Computed values

- Ga2InNAs2 in P3m1: vdW-DF2 DOS within ~0.4 eV of EF 0.199 states/eV per atom
- Co2N in Pbcn: MGGAC DOS within ~0.4 eV of EF 0.925 states/eV per atom
- TiMoTaC3 in C2/m: LDA DOS within ~0.4 eV of EF 0.399 states/eV per atom
- L12 FePd3, FM state: r2SCAN DOS within ~0.4 eV of EF 0.737 states/eV per atom, spin polarisation of the electronic states near the Fermi level -48.73 %, highest spin magnetic moment among all atomic sites 3.507 μ_B; vs experimental value: FePd3 (Cu3Au (L1_2) type, ordered, Pm-3m): ordered moment 3 μB (for Fe, extrapolated to 0 K, neutron diffraction and magnetization)
- BaFe4O7 in P63/m, uniaxially strained by +1.5% along [1-100]: PBEsol (remark: not the ground state) DOS within ~0.4 eV of EF 0.708 states/eV per atom, spin polarisation of the electronic states near the Fermi level -57.10 %, highest spin magnetic moment among all atomic sites 3.385 μ_B
- Fe3Mn2PdNi6 in Pmm2: r2SCAN DOS within ~0.4 eV of EF 0.677 states/eV per atom, spin polarisation of the electronic states near the Fermi level -46.13 %, highest spin magnetic moment among all atomic sites 3.336 μ_B
- MnFe4Pt3Ni4 in Pmmm: optB86b-vdW DOS within ~0.4 eV of EF 0.946 states/eV per atom, spin polarisation of the electronic states near the Fermi level -44.38 %, highest spin magnetic moment among all atomic sites 3.315 μ_B
- NpSn3 in P4/mmm, +1.5% biaxial strain in the (100) plane, other dimensions held: PBEsol DOS within ~0.4 eV of EF 1.816 states/eV per atom, highest spin magnetic moment among all atomic sites 3.720 μ_B, E_strain 5.427 meV/atom, mean biaxial stress (tension positive) 2.323 GPa; vs experimental value: unstrained NpSn3 (Pm-3m): ordered moment 0.28 μB (for Np)
- UPt2In in I4/mmm, under biaxial strain of +3% in the (001) plane, other dimensions fixed: HSE06 DOS within ~0.4 eV of EF 0.534 states/eV per atom, highest spin magnetic moment among all atomic sites 1.973 μ_B
- CoPdAu2In in P3m1, uniaxial ε_[0001] = +2%, ε⊥ = 0: HISS DOS within ~0.4 eV of EF 0.330 states/eV per atom, highest spin magnetic moment among all atomic sites 2.060 μ_B, E_strain 4.418 meV/atom, σ (uniaxial, tension positive) 3.381 GPa
- Nb2WReS8 in Pmm2, Pmm2 atomic arrangement with 0% mixed pairs: r2SCAN DOS within ~0.4 eV of EF 0.448 states/eV per atom
- Au2InSeS2 in Cc, with the lattice vectors of Cu2InSeS2: HSE06 DOS within ~0.4 eV of EF 0.308 states/eV per atom
- Fe6Cu3PdRu2 in P4/mmm: r2SCAN DOS within ~0.4 eV of EF 0.778 states/eV per atom, spin polarisation of the electronic states near the Fermi level -34.68 %, highest spin magnetic moment among all atomic sites 3.143 μ_B
- Pt2Al in Pnma, (010) biaxial strain, ε = +2.4%: r2SCAN DOS within ~0.4 eV of EF 0.353 states/eV per atom, mean biaxial stress (tension positive) 5.591 GPa
- Ag2SnGeSi2P6 in P1, P1 order with 50% unlike pairs: r2SCAN DOS within ~0.4 eV of EF 0.091 states/eV per atom, total energy minus that of the P1 configuration in which 71% of pairs are unlike -1.535 meV/atom
- Sn3Ge7C2 in Cm: optB88-vdW DOS within ~0.4 eV of EF 0.341 states/eV per atom